First-principles data

formula	symmetry	system	method	remark	hole effective mass (harmonic mean over directions) [m_0]
ordered PbS0.25Se0.375Te0.375	Pmm2	+2% uniaxial strain along [001], other dimensions held	GGA-PBE	doubtful	0.352